First-principles data

According to transition-state theory on rev-vdW-DF2//r2SCAN+rVV10, the reaction O-[C4H12NSi]* + RuCp2 → O-Ru(C5H5)* + [C4H12NSi]C5H5 (RuCp2 = bis(cyclopentadienyl)ruthenium) at a full inhibitor layer of bis(dimethylamino)dimethylsilane (bound by SiMe2(NMe2)2 + H* → SiC4H12N* + C2H7N; 2.1 per nm²), less one molecule per cell, on amorphous SiO2 surface with an OH density of 4.1 nm⁻² (1.45 nm² cell, gas at 10 Pa) (remark: not checked against measurements; a higher saddle may lie on the way; from a constrained structure, not a true saddle; one patch of a glass that a learned potential made; the reference layer relaxed to a lower form; the slab has a lower form; with estimated vibrations) has a log10 of the net rate per site in s⁻¹ at 150 °C, for this reaction in the absence of competing ones of -36.9, a log10 of the net rate per site in s⁻¹ at 250 °C, for this reaction in the absence of competing ones of -30.0 and a log10 of the net rate per site in s⁻¹ at 350 °C, for this reaction in the absence of competing ones of -25.3.
At the transition-state theory on rev-vdW-DF2//r2SCAN+rVV10 level, the reaction Mo(CO)6 → Mo(CO)5* + CO* at a full inhibitor layer of benzaldehyde (bound by benzaldehyde → C7H5O* + ½ H2; 2.0 per nm²), less one molecule per cell, on W(110) (clean surface) (1.48 nm² cell, gas at 10 Pa) (remark: not checked against measurements; from a constrained structure, not a true saddle; with estimated vibrations) shows a log10 of the net rate per site in s⁻¹ at 150 °C, for this reaction in the absence of competing ones of 4.2, a log10 of the net rate per site in s⁻¹ at 250 °C, for this reaction in the absence of competing ones of 4.1 and a log10 of the net rate per site in s⁻¹ at 350 °C, for this reaction in the absence of competing ones of 4.0.
At the transition-state theory on ωB97M-V//r2SCAN+rVV10 level, the reaction OH* + CF3C2H4SH → C3H4F3S* + H2O on amorphous HfO2 surface with an OH density of 6.7 nm⁻² (1.19 nm² cell, gas at 10 Pa) (remark: r2SCAN+rVV10 missed its lab check on sticking probabilities; one patch of a glass that a learned potential made; the product can fall back, so it assumes a further step that takes 1 s; with estimated vibrations) shows a log10 of the net rate per site in s⁻¹ at 150 °C, for this reaction in the absence of competing ones of -3.9, a log10 of the net rate per site in s⁻¹ at 250 °C, for this reaction in the absence of competing ones of -3.5, a log10 of the net rate per site in s⁻¹ at 350 °C, for this reaction in the absence of competing ones of -2.5 and a log10 of the net rate per site in s⁻¹ at 450 °C, for this reaction in the absence of competing ones of -1.8.
According to transition-state theory on rev-vdW-DF2//r2SCAN+rVV10, the reaction Mo(C6H6)* + H2 → MoH(C6H6)* + H* (with that H on an atom that held the fragment, with further changes of bonds) on amorphous Si3N4 with 4.3 NH2 and 4.3 NH per nm², carrying the product of Mo(C6H6)2 → Mo(C6H6)* + C6H6 (1.16 nm² cell, gas at 10 Pa) (remark: not checked against measurements; a lower path may exist; includes a rearrangement of the surface; its edge-sharing tetrahedra may be unusually reactive; one patch of a glass that a learned potential made; other bonds change too; the adsorbed molecule has a nearly broken bond; the precursor's own reaction is doubtful; the product can fall back, so it assumes a further step that takes 1 s; the slab has a lower form) has a log10 of the net rate per site in s⁻¹ at 150 °C, for this reaction in the absence of competing ones of -11.9, a log10 of the net rate per site in s⁻¹ at 250 °C, for this reaction in the absence of competing ones of -11.4, a log10 of the net rate per site in s⁻¹ at 350 °C, for this reaction in the absence of competing ones of -11.3 and a log10 of the net rate per site in s⁻¹ at 450 °C, for this reaction in the absence of competing ones of -11.2.